| Formula | Functional | Remark | Energy of the proposed path's top above the separately adsorbed reactants [eV] |
|---|---|---|---|
| MoO2I2* + H* → MoO2I* + HI* on Mo(110) | rev-vdW-DF2 | this method missed its lab check; no saddle, and the path may rise further | 2.26 |